{"formula": "monoclinic NaCo2(SeO4)2(OH)·H2O", "sg": "No. 8", "xc": "HSE06, on the structure from r2SCAN+U, of the electrons alone, at long wavelengths", "double refraction": 0.058, "RI": 1.712}